| Crystal | Functional | Remark | Closest Ti-Ti approach [angstrom] |
|---|---|---|---|
| the Σ13 (31-40)[0001] symmetric tilt grain boundary in hcp Ti | DFT (r2SCAN) | a lower structure may exist | 2.59 |